compound & space group & system & method & remark & result \\
\hline
hydroxylated wurtzite ZnO(0001), with 5.6 bridging OH per nm² & - & C atom (in CH3; bonded to 3 H, and to Zn of the surface) of reacted GaMe3 (split into C2H6Ga (on O) and CH3 (on Zn)), coverage 0.92 per nm² & r2SCAN on r2SCAN+rVV10 geometries & the slab has an unscreened polarization field; other products may be lower & Bader charge of C (ground state) -0.33 e; Bader charge of C (with the core hole, counting its charge) -1.18 e; adsorbate's gain of Bader electrons with the core hole (which overstates the charge transfer) 0.33 \\
Si(100)-(2×1), with one H on each dimer atom & - & C atom (in C4F5; bonded to 2 C and F) of reacted hexafluorobutadiene (split into C4F5 (on Si) and F (on Si)), coverage 0.85 per nm² & r2SCAN on r2SCAN+rVV10 geometries & other products may be lower & Bader charge of C (ground state) 0.78 e; Bader charge of C (with the core hole, counting its charge) -0.54 e; adsorbate's gain of Bader electrons with the core hole (which overstates the charge transfer) 0.18 \\
Ir(111), with a quarter layer of O in fcc hollows (2×2) & - & C atom (bonded to 4 C) of intact adsorbed dicobalt hexacarbonyl tert-butylacetylene, coverage 0.98 per nm² & r2SCAN on r2SCAN+rVV10 geometries & at best metastable, as a reacted form is lower & Bader charge of C (ground state) 0.12 e; Bader charge of C (with the core hole, counting its charge) -0.97 e; adsorbate's gain of Bader electrons with the core hole (which overstates the charge transfer) 0.61 \\
(101) surface of α-cristobalite SiO2 with a single-silanol density of 4.9 nm⁻² & - & C atom (in C6H18N3Sn; bonded to 3 H and N; one of 6 alike) of the adsorbed product of the step O-H* + Sn(NMe2)4 → O-Sn(NMe2)3* + HNMe2, adsorption density 0.61 nm⁻² & r2SCAN on r2SCAN+rVV10 geometries & the product may have lower forms & Bader charge of C (ground state) 0.33 e; Bader charge of C (with the core hole, counting its charge) -0.77 e; adsorbate's gain of Bader electrons with the core hole (which overstates the charge transfer) 0.08; range of the initial-state C 1s shifts over the like atoms (highest less lowest) 0.44 eV \\
Ru(0001)-(2×2) with 0.25 ML of O in hcp sites & - & C atom (bonded to 3 H and N; one of 3 alike) of intact adsorbed AlH3(NMe3), adsorption density 0.99 nm⁻² & r2SCAN on r2SCAN+rVV10 geometries & at best metastable, as a reacted form is lower & Bader charge of C (ground state) 0.30 e; range of the initial-state C 1s shifts over the like atoms (highest less lowest) 0.25 eV \\
β-Si3N4(0001) slab terminated by 6.0 NH2 and 6.0 NH per square nanometer of surface & - & C atom (bonded to 3 H and Al; one of 2 alike) of intact adsorbed AlHMe2, adsorption density 0.67 nm⁻² & r2SCAN on r2SCAN+rVV10 geometries & - & Bader charge of C (ground state) -0.68 e; Bader charge of C (with the core hole, counting its charge) -1.34 e; adsorbate's gain of Bader electrons with the core hole (which overstates the charge transfer) 0.08; range of the initial-state C 1s shifts over the like atoms (highest less lowest) 0.08 eV \\
TiSi2(001) (Strukturbericht C54, clean surface) & - & C atom (in C6H7; bonded to H and 2 C, and to Ti of the surface; one of 4 alike) of reacted Pt(MeCp)Me3 (split into C3H9Pt (on Si and Ti) and C6H7 (on Ti)), adsorption density 0.64 nm⁻² & r2SCAN on r2SCAN+rVV10 geometries & the thin slab distorts; the surface is metastable, as it has a lower form; other products may be lower & Bader charge of C (ground state) -0.18 e; Bader charge of C (with the core hole, counting its charge) -1.28 e; adsorbate's gain of Bader electrons with the core hole (which overstates the charge transfer) 0.67; range of the initial-state C 1s shifts over the like atoms (highest less lowest) 0.13 eV \\
molybdenite (MoS2) & #194 & H-C pair (H_i–C_S), 2H polytype, at the measured lattice, charge -1, atom: C with 1 H at 1.09 Å and 3 Mo at 2.11 Å, part of the defect & DFT-r2SCAN & - & Bader charge of C (ground state) -0.87 e \\
bare NiSi(010), in the setting Pnma, whose b is the shortest axis & - & C atom (bonded to H and 2 C, and to Ni of the surface; one of 2 alike) of intact adsorbed pyridine, coverage 0.89 per nm² & r2SCAN on r2SCAN+rVV10 geometries & the thin slab distorts; the surface is metastable, as it has a lower form & Bader charge of C (ground state) -0.13 e; Bader charge of C (with the core hole, counting its charge) -1.23 e; adsorbate's gain of Bader electrons with the core hole (which overstates the charge transfer) 0.79 \\
adsorbate-free Rh(111) & - & C atom (in CO; bonded to O, and to 3 Rh of the surface; one of 2 alike) of reacted W(CO)6 (split into C4O4W (on Rh) and 2 × CO (on Rh)), adsorption density 1.01 nm⁻² & r2SCAN on r2SCAN+rVV10 geometries & other products may be lower & Bader charge of C (ground state) 0.77 e; Bader charge of C (with the core hole, counting its charge) 0.07 e; adsorbate's gain of Bader electrons with the core hole (which overstates the charge transfer) 1.16; range of the initial-state C 1s shifts over the like atoms (highest less lowest) 0.07 eV \\
Cu & #225 & C interstitial migration, C in 6-fold Cu coordination at the rate-determining saddle point for three-dimensional diffusion & DFT-r2SCAN & - & Bader charge of C -0.86 e; Bader volume of C 8.6 Å³ \\
gaseous N,N'-diisopropylformamidine (HiPr-fmd) & - & C atom (bonded to H and 2 N), isolated molecule & r2SCAN on r2SCAN+rVV10 geometries & - & Bader charge of C (ground state) 1.28 e; Bader charge of C (with the core hole, counting its charge) -0.16 e \\